First-principles data

Q: What does DFT-r2SCAN give for the (013) surface plane of Pd8MgSb2 (Immm, #71)?
A: The surface energy is 1.28 J/m2.

Q: What does DFT-r2SCAN give for the (11-21) surface plane of Ga2ZnLu2O7 (P63mc, #186)?
A: The surface energy is 1.28 J/m2.

Q: What does DFT-r2SCAN give for the (105) surface plane of InP3N6 (I-42d, #122) (remark: may be polar)?
A: The surface energy is 1.82 J/m2.

Task: estimate the r²SCAN+U+rVV10 result for the (010) surface plane of copper(II) chromate (P-1, #2).
Answer: surface energy 0.28 J/m2